{"formula": "In3P2As", "sg": "P63mc", "xc": "PET-MAD-S 1.6+D3(BJ) (machine-learned potential)", "bulk modulus K [GPa]": 64}
{"formula": "RhIrCoW", "sg": "I-4m2, #119", "xc": "DFT-PBEsol", "bulk modulus K [GPa]": 316}